Computed values

Within HISS, VPd$_{7}$ in Fm-3m, No. 225 is found to have a calculated bandgap of 0.00 eV.

MgYZn$_{4}$ in Immm, No. 71 was studied in HISS, where its mean density of states in a window of roughly ±0.2 eV centred on E$_{F}$ equals 0.325 states/eV per atom.

As measured, La2O3 (C-form, Ia-3) has an optical gap of 5.6 eV (film, onset of strong absorption, UV absorption edge). A-lanthanum oxide was studied in r2SCAN meta-GGA, where its calculated minimum direct band gap equals 4.363 eV.

CsLiSnS$_{2}$ in C2/m, No. 12 was studied in r2SCAN+D3(BJ)-ATM, where its hole eff. mass (directional harmonic avg.) equals 1.496 mₑ.

Within BEEF-vdW, zinc-blende gallium nitride in F-43m, No. 216 (+3% isotropic strain within the (110) plane) is found to have an E(ε) − E(0) of 23.38 meV per atom and a mean in-plane normal stress in the tension-positive convention of 10.25 GPa.

Ag$_{4}$RhCu in I422, No. 97 (using the Mg$_{4}$RhCu cell parameters) was studied in DFT (PBEsol) (remark: without LO-TO splitting), where its ω$_{max}$(Γ) equals 204 cm⁻¹.

ordered CdS$_{0.6}$Se$_{0.4}$ in I-4m2, No. 119 was studied in r2SCAN meta-GGA (remark: doubtful), where its total (electronic + ionic) dielectric constant equals 9.5.

HfWN in P31m, No. 157 was studied in MACE-MPA-0 (machine-learned potential), where its average volume per atom equals 13.7 A^3/atom.

RuPdAl$_{2}$ in Fm-3m, No. 225 was studied in revTPSS, where its mean density of states in a window of roughly ±0.2 eV centred on E$_{F}$ equals 0.350 states/eV per atom and its average electron speed at the Fermi level equals 4.846 10⁵ m/s.

Within r2SCAN meta-GGA, MgCu in P4/mmm, No. 123 is found to have an ab-plane electron-phonon resistivity at 300 K of 4.013 μΩ cm, a c-axis ρ$_{e}$-ph at 300 K of 3.991 μΩ cm, an EPC constant λ of 0.260 and an electron mean free path λ (300 K) of 22.15 nm.

TiCu$_{2}$Al in Fm-3m, No. 225 (uniaxial strain ∥ [110]: -3%) was studied in vdW-DF2, where its mean density of states in a window of roughly ±0.2 eV centred on E$_{F}$ equals 0.473 states/eV per atom, its average electron speed at the Fermi level equals 4.400 10⁵ m/s, its E(ε) − E(0) equals 4.138 meV per atom and its tension-positive uniaxial stress equals -3.252 GPa.

Within r2SCAN meta-GGA, tin sesquioxide in P2$_{1}$/c, No. 14 (using the Pb$_{2}$O$_{3}$ cell parameters) is found to have a lowest q = 0 optical phonon frequency ν$_{opt}$ (minus sign if imaginary) of 61.34 cm⁻¹, a direction-averaged optical dielectric constant of 5.556 and a static refractive index n(0) averaged over directions of 2.357.

BaMg$_{2}$H$_{6}$ in P4/mmm, No. 123 was studied in DFT (PBEsol), where its formation energy equals -0.35 eV atom⁻¹.

Tl$_{2}$Te$_{5}$ in I4/m, No. 87 was studied in r2SCAN meta-GGA, where its crystal density equals 6.763 g/cc, its average nearest-neighbor distance equals 2.930 Å, its lattice parameter along the a axis equals 8.243 Å, its lattice constant c equals 7.566 Å and its ⟨d$_{NN}$⟩ (Tl site, 4-fold coordination) equals 2.913 Å.

Within DFT (PBEsol), tin carbide in P3m1, No. 156 (+2.4% isotropic strain within the (0001) plane) is found to have an average volume per atom of 16.6 A^3/atom.

Within DFT (PBEsol), Mg2Cd2BeSe5 in Imm2 is found to have a speed of sound (shear waves, polycrystal) of 2.020 km s⁻¹ and an elastic Debye temperature θ$_{D}$ of 231.8 K.